Calculated properties

We ran DFT-HSE06 on Sc2TiZn6 [P6/mmm] and found that its magnetization M is 0.2 μ_B/atom. When Cs2GeBr5I [I4mm] is calculated with DFT-HSE06, the mean atomic volume is 39 Å³ per atom. When the Cs3BAs2 (110) surface [C2/c] (6.7 Å slab) is calculated with DFT-HSE06, the calculated band-gap energy is 1.5 eV. Experiment gives bulk Cs3BAs2 (monoclinic) a band gap of 1.8 eV (single crystal). When a substitutional In impurity at the Ge site (In_Ge) (site 2 of 3) in iridium germanide IrGe4 [P3121] (1-in-24 replacement) is calculated with r2SCAN+rVV10, the energy of substitution is 0.3 eV. We ran DFT-r2SCAN on a neutral missing Zn atom (V_Zn) (next to 6 Al and 3 Mg) in MgZnAl intermetallic [P31m] (27-atom supercell) and found that its DOS within ~0.4 eV of E_F is 0.339 states/eV per atom. When Sr2Te3Se3 [Cm] is calculated with DFT-PBEsol (remark: doubtful), the effective mass of electrons is 0.26 m_0. When a neutral missing Sb atom (V_Sb) (site 3 of 10) in ordered In0.1Al0.9Sb [P1] (40-atom supercell) is calculated with DFT (LDA), the calculated HOMO-LUMO gap is 0.000 eV. We ran r2SCAN+rVV10 on ordered Ge2ZnO2Br0.5Cl1.5 [P1] and found that its mean atomic volume is 18 Å³ per atom.